C [Fd-3m, No. 227], Cr interstitial defect / DD-RSH-CAM (remark: a lower state may be missing; less sure for a partly filled d or f shell; this method missed its lab check) / transition level ε(2+/+) measured from the VBM: 0.41 eV / transition level ε(2+/+) measured down from the CBM: 5.15 eV / transition level ε(+/0) measured from the VBM: 1.59 eV / transition level ε(+/0) measured down from the CBM: 3.97 eV / transition level ε(0/−) measured from the VBM: 3.85 eV / transition level ε(0/−) measured down from the CBM: 1.71 eV
W-site Y in free-standing 2H-WS2 single layer / r2SCAN+rVV10 (remark: such values missed their lab check) / transition level ε(−/2−) measured from the VBM: 1.95 eV / transition level ε(−/2−) measured down from the CBM: 0.02 eV / vacuum-referenced (-1/-2) charge transition level: -4.00 eV
3R-MoS2, Cu interstitial defect / r2SCAN+rVV10 with HSE06 band edges + a hydrogenic model with r2SCAN's band mass (remark: a lower state may be missing; less sure for a partly filled d or f shell) / transition level ε(+/0) measured from the VBM: 1.35 eV / transition level ε(+/0) measured down from the CBM: 0.08 eV
HfO2 [Pca2_1, No. 29], O self-interstitial, ground-state structure at each charge state q / HSE (remark: not checked against measurements) / transition level ε(0/2−) measured from the VBM: 2.37 eV / pressure coefficient of ε(0/-2) − EV: 3 meV/GPa / ∂(E_CBM − ε(0/-2))/∂P: 5 meV/GPa
macedonite (PbTiO3), W-on-Pb substitution / HSE (remark: spin-orbit coupling matters here, and is left out; less sure for a partly filled d or f shell; the host's gap is unsure) / transition level ε(4+/3+) measured from the VBM: 1.06 eV / transition level ε(4+/3+) measured down from the CBM: 2.09 eV / transition level ε(3+/2+) measured from the VBM: 1.94 eV / transition level ε(3+/2+) measured down from the CBM: 1.21 eV
single Ru atom inserted into the a-Si:H network at 10 at.% H, ground-state site in each structural model, averaged over models / r2SCAN+rVV10 on r2SCAN geometries (remark: not checked against measurements; a learned potential made the glass; an electronic state is unsure; charge or spin leaves the guest in some cells) / transition level ε(+/0) measured from the VBM: 0.05 eV
Si, complex formed by substitutional Zn and substitutional B, total magnetic moment 1 μB for q = 0 and 0 μB for q = -1 / HISS (remark: the spin is unsure; this method missed its lab check) / transition level ε(0/−) measured from the VBM: 0.34 eV / transition level ε(0/−) measured down from the CBM: 1.07 eV
single Au adatom on a freestanding 1T-HfS2 monolayer / rev-vdW-DF2 (remark: a shallow level, mostly set by the cell's size; depends on the cell's size; such values missed their lab check) / transition level ε(+/0) measured from the VBM: 0.98 eV / transition level ε(+/0) measured down from the CBM: 0.24 eV / vacuum-referenced (+1/0) charge transition level: -5.54 eV
monoclinic ZrO2 [P2_1/c, No. 14], Ge-on-Zr substitution, ground-state structure at each charge state q / HSE (remark: not checked against measurements) / transition level ε(0/2−) measured from the VBM: 3.81 eV / pressure coefficient of ε(0/-2) − EV: 39 meV/GPa / ∂(E_CBM − ε(0/-2))/∂P: -43 meV/GPa
AlN, complex formed by a H interstitial defect and a N vacancy, ground-state structure at each charge state q / DD-r2SCAN (remark: not checked against measurements) / transition level ε(−/2−) measured from the VBM: 5.86 eV / pressure coefficient of ε(-1/-2) − EV: 12 meV/GPa / ∂(E_CBM − ε(-1/-2))/∂P: 32 meV/GPa
C_S in free-standing monolayer 1T-SnS2 / r2SCAN+rVV10 with spin–orbit coupling (remark: such values missed their lab check) / transition level ε(0/−) measured from the VBM: 1.37 eV / transition level ε(0/−) measured down from the CBM: 0.59 eV / vacuum-referenced (0/-1) charge transition level: -5.75 eV
oxygen interstitial defect in amorphous In-Ga-Zn oxide of metal composition In:Ga:Zn = 4:1:1, site that forms a peroxide in charge state 0, with one O bonded to In at 2.12 and 2.29 Å and the other to Ga at 2.07 Å and In at 2.17 and 2.49 Å / HSE (remark: a learned potential made the glass; not checked against measurements, and a related check on crystals missed; one site in one model; includes a lasting rearrangement of the glass) / transition level ε(0/2−) measured from the VBM: 1.41 eV